Computed values

LAK on r2SCAN geometries run on amorphous InGaZnO4, Zn atom (bonded to 5 O; 3.00 Å from the defect) at an O vacancy holding one H (charge -1; as H on metal; the missing O was bonded to 1 In and 3 Zn; nearest metals In at 1.4 Å, Zn at 2.2 Å, Zn at 2.4 Å, Zn at 3.0 Å and In at 3.2 Å) (remark: such values missed their lab check; a learned potential made the glass; metals trap two of the electrons, and in HSE06 such forms are almost never as stable as charge +1; includes a lasting rearrangement of the glass) finished: ⁶⁷Zn NQCC (C_Q) = 36.5 MHz
r2SCAN+rVV10 run on antipolar Pbca phase of HfO2 with Gd substituted on 6.25% of the cation sites and 1.56% of the O sites vacant for charge compensation, stress-free, one quasi-random Hf30Gd2O63 cell finished: effective number of nearest neighbors of Gd = 6.9, average bond distance of Gd to its bonded neighbors = 2.314 Å, effective number of nearest neighbors of Hf = 6.7, average bond distance of Hf to its bonded neighbors = 2.128 Å, effective number of nearest neighbors of O = 3.4, average bond distance of O to its bonded neighbors = 2.133 Å
r2SCAN + transition-state theory with r2SCAN vibrations run on Os2Al3 (space group I4/mmm), stoichiometric crystal (remark: this method missed its lab check on diffusion in compounds; a lower path may exist; uses lower magnetic states in which it wasn't relaxed) finished: activation energy for net-transport (non-tracer) diffusion of whole formula units in the basal plane at 300 °C = 4.39 eV, lg(D⊥c/(cm²/s)) for net, non-tracer transport of complete formula units, T = 100 °C = -61.6, lg(D⊥c/(cm²/s)) for net, non-tracer transport of complete formula units, T = 300 °C = -41.0, lg(D⊥c/(cm²/s)) for net, non-tracer transport of complete formula units, T = 400 °C = -35.2, pre-exponential factor of the net-transport (non-tracer) diffusion coefficient of whole formula units in the basal plane = 0.004 cm²/s, basal-plane activation volume for net diffusive transport of whole formula units (not tracer diffusion) = 0.95 atomic volumes
HSE06-D3(BJ)//r2SCAN+rVV10 run on amorphous Al2O3 with 7.2 OH per nm², reaction MoF6 → MoF5* + F* at a full inhibitor layer of acetic acid (bound by AcOH + OH* → C2H3O2* + H2O; 5.4 per nm²), less one molecule per cell,, 1.11 nm² cell (remark: not checked against measurements; one patch of a glass that a learned potential made; other bonds change too; the reference layer relaxed to a lower form; the slab has a lower form) finished: ΔE, separated reactants → adsorbed products = 0.83 eV
r2SCAN meta-GGA run on Be (beryllium) (space group P63/mmc), 1/3[-12-10](10-10) slip (remark: not checked against measurements) finished: unstable stacking energy, atoms relaxed only perpendicular to the fault plane = 1092 mJ/m², fraction of the full slip at which the generalized stacking fault energy peaks, relaxed only along the normal = 0.5, theoretical shear strength from the maximum slope of the γ-surface slip path, with relaxation only perpendicular to the slip plane = 15.77 GPa
rev-vdW-DF2 run on Mo(NH)Br* → MoBr* + NH* on the Mo/N-terminated β-Mo2N(001) surface (remark: this method missed its lab check; the surface itself rearranges; a much lower path may exist) finished: ETS − EIS, with the adsorbed reactant as initial state = 1.27 eV
r2SCAN on r2SCAN+rVV10 geometries run on 2H-MoSe2:N (P63/mmc, [N] = 6.7×10²⁰ cm⁻³, 2.08% of Se sites), bulk layered crystal, periodic array of neutral dopants, at the undoped r2SCAN+rVV10 lattice, no spin-orbit coupling (remark: not checked against measurements; its carriers are neither clearly free nor bound; the valence band edge is ill-defined) finished: shift of the lowest minority-spin VBM-derived level upon doping = -0.394 eV, minority-spin spectral weight of the lowest VBM sublevel = 31 %, shift of the second-lowest minority-spin VBM-derived level upon doping = 0.245 eV, minority-spin spectral weight of the second-lowest VBM sublevel = 64 %
HSE06+D3(BJ)//r2SCAN+rVV10 run on Ta_4 on clean AlN(10-10), lowest form found, unreacted with the surface (remark: the same calculation in r2SCAN+rVV10 missed its lab check; the program warned about an electronic state; the flat form isn't level) finished: energy per atom to break the cluster up completely into isolated adatoms on the surface = 1.52 eV, Eb = (E_slab + n E_atom − E_cluster/slab)/n = 6.12 eV
r2SCAN+rVV10//rev-vdW-DF2 run on CH2CHCHCH2* → CH2CHCHCH* + H* on the Si-terminated C54-TiSi2(111) surface (remark: not checked against measurements; the surface itself rearranges) finished: energy of reaction with all species adsorbed separately = 0.05 eV
optB88-vdW//rev-vdW-DF2 run on SiHOC(CH3)(CHC(CH3)(O))* → SiOC(CH3)(CHC(CH3)(O))* + H* on Ru(10-15) (remark: the same calculation in rev-vdW-DF2 missed its lab check; a bond is so stretched that an adsorbate may be little more than its pieces) finished: ETS − EIS, with the adsorbed reactant as initial state = 0.18 eV
CCSD(T)//ωB97X-D3(BJ) run on O-loss channel forming PH2⁻ in DEA to gaseous P(O)H2 (remark: not checked against measurements) finished: minimum energy thermochemically required for the reaction at 0 K = 3.35 eV
optB88-vdW//rev-vdW-DF2 run on reaction Mo((CH3)3CN)2Cl2(g) + 1/2 O2(g) → Mo(s) + 2 CH3C(CH3)NH(g) + 1/2 C2H4(g) + CO(g) + 2 HCl(g) (remark: this method missed its lab check, putting depositions too far uphill) finished: electronic energy of reaction = 2.59 eV, Gibbs free energy change at 200 °C for gaseous reactants and products each at 1 bar = -0.78 eV, Gibbs free energy change at 300 °C for gaseous reactants and products each at 1 bar = -1.40 eV, Gibbs free energy change at 400 °C for gaseous reactants and products each at 1 bar = -2.02 eV